Compound, Symmetry, System, Method, Remark, ²⁷Al quadrupolar coupling constant [MHz], Spin-up minus spin-down electron count in the atom's Voronoi cell [electrons]
alpha-Al2O3, R-3c, "C on Al's site next to a vacancy of Al, charge 0, spin 1, about C1 symmetry, nucleus: Al with 6 O at 1.81 to 2.05 Å, 4.23 Å from the atom with the most spin", r2SCAN on HSE06 geometries, the ground state is unsure, 5.44, -0.006
aluminum nitride (AlN), -, "O in an interstitial position, charge -1, spin 1/2, about Cs symmetry, nucleus: Al with 4 N at 1.91 to 1.96 Å and 1 O at 1.95 Å, 1.91 Å from the atom with the most spin, mean of 2 alike", PBEsol on HSE06 geometries, this charge is never the stable one, -5.52, 0.001